{"formula": "GaAs (gallium arsenide)", "case": "C interstitial, charge +1, spin 1/2, about C2v symmetry, nucleus: As with 4 Ga at 2.36 to 2.48 Å, 3.53 Å from the atom with the most spin, mean of 2 alike", "xc": "PBEsol on HSE06 geometries", "remark": "the isotropic part lacks core polarization; in a test radical the isotropic part was over 25% off the all-electron value", "isotropic ⁷⁵As hyperfine coupling a [MHz]": 43.3, "axial ⁷⁵As hyperfine coupling b (A∥ = a + 2b) [MHz]": 10.3}